Calculated properties

compound & space group & system & measured & theory & result \\
\hline
Tl2O3 & Ia-3 & on the r2SCAN structure & band gap = 1.4 eV (degenerate n-type) & PBEsol-1/2 & theoretical band gap E_g 0.89 eV \\
Heusler Co2FeGe & Fm-3m & - & a = 5.738 Å (Heusler) & PBE+D3 & a-axis length 5.678 Å \\